* hexagonal InGaO₃: RPBE (remark: doubtful: it includes the strain energy of another functional's geometry) energy of formation -1.49 eV/atom